Computed values

La2AgAl3 intermetallic (No. 166), (0001) slab; the study of adsorption in HSE06 (starting from r2SCAN's structures); OH adsorption energy (HSE06) -1.72 eV; E_ads(Cl) from HSE06 -2.46 eV; HSE06 adsorption energy difference E_ads(Cl) − E_ads(OH) -0.74 eV
ThNi2Zn9 intermetallic (No. 141), (210) slab; the study of adsorption in HSE06 (starting from r2SCAN's structures); OH adsorption energy (HSE06) -1.67 eV; E_ads(Cl) from HSE06 -2.33 eV; HSE06 adsorption energy difference E_ads(Cl) − E_ads(OH) -0.655 eV
Y2Ni2In intermetallic (No. 65), (010) slab; the study of adsorption in HSE06 (starting from r2SCAN's structures); OH adsorption energy (HSE06) -1.78 eV; E_ads(Cl) from HSE06 -2.56 eV; HSE06 adsorption energy difference E_ads(Cl) − E_ads(OH) -0.781 eV
strontium tantalum oxide (Sr5Ta4O15) (No. 164), (0001) slab; the study of adsorption in HSE06 (starting from r2SCAN's structures); OH adsorption energy (HSE06) 2.17 eV
pyrochlore lanthanum hafnate, (110) slab; the study of adsorption in HSE06 (starting from r2SCAN's structures); OH adsorption energy (HSE06) -1.03 eV
Ti3TcZn2 (P4/mmm), (001) surface; the study of adsorption in HSE06 (starting from r2SCAN's structures); OH adsorption energy (HSE06) -1.64 eV; E_ads(Cl) from HSE06 -2.18 eV; HSE06 adsorption energy difference E_ads(Cl) − E_ads(OH) -0.539 eV
aluminum titanium nitride (AlTiN2) (No. 123), (110) slab; the study of adsorption in HSE06 (starting from r2SCAN's structures); OH adsorption energy (HSE06) -1.602 eV
CaPd2Au4 (I4/mmm), (110) surface; the study of adsorption in HSE06 (starting from r2SCAN's structures); OH adsorption energy (HSE06) 0.22 eV; E_ads(O) from HSE06 1.73 eV; HSE06 adsorption energy difference E_ads(O) − E_ads(OH) 1.51 eV